Computed values

crystal; symmetry; functional; remark; enthalpy of formation [eV atom⁻¹]; measured
lithium lead phosphide (LiPbP); P4/nmm; GGA-PBEsol; -; -0.29; -
Cd2AgAlTe4; I-42m; PET-OMAD-S (machine-learned potential); -; -0.33; -
calcium palladium hydride (Ca₂PdH₄); I4/mmm; PET-MAD-S 1.6 (machine-learned potential); -; -0.59; -
AlB2-type CaSi₂; -; PET-OMat-S (machine-learned potential); -; -0.32; CaSi2 (R-3m): formation enthalpy -151.04 kJ/mol
B₂PSb; C2/m; GGA-PBEsol; -; 0.78; -
ordered In₀.₄Al₀.₆As₀.₆P₀.₄; R3m; r²SCAN; -; -0.54; -
Ca2Cu2In; Immm; PET-OMat-S (machine-learned potential); -; -0.28; -
Al₂NP; Pmc2₁; r²SCAN+D3(BJ); -; -1.02; -
Fe-Pd-Zn compound Fe₂Pd₃Zn; P4/mmm; r²SCAN+rVV10; -; -0.26; -
BaSr3Ga4Si4; P-6m2; GGA-PBEsol; -; -0.50; -
Mo3S5Te; Cm; rev-vdW-DF2; -; -0.90; -
Ag7AuSn2Sb2; Fmm2; r²SCAN; -; 0.05; -
La-Rh-Ni compound La₂Rh₃Ni; R3̄m; mBEEF; -; -0.70; -
CaBiAsO6; P312; r²SCAN; -; -1.67; -
vanadium niobium phosphide (VNbP₂); P3̄m1; PET-OMat-S (machine-learned potential); -; -0.85; -
InGe2; C2/m; RPA@r²SCAN; doubtful: it includes the strain energy of another functional's geometry; 0.35; -
Mo-Cu-Rh compound Mo₂CuRh; Pmm2; PET-OMat-S (machine-learned potential); -; 0.02; -
BaZn2GeAl; I4mm; LDA; -; -0.35; -
vanadium thallium fluoride (VTl₂F₄); I4/mmm; r²SCAN; -; -2.41; -
Zr-In-Al compound Zr₃In₂Al; P4/mmm; LDA; -; -0.45; -
Ca-Rh compound Ca₂Rh₃; Immm; WC; doubtful: it includes the strain energy of another functional's geometry; -0.29; -
Ga₅N₂P₂As; Imm2; GGA-PBEsol; -; -0.26; -
Ca-Zn-Ag compound CaZn₂Ag₂; I4/mmm; MS-B86bl; -; -0.21; -
Ca-Mg-La compound CaMgLa₂; Fm3̄m; BLYP; -; -0.01; -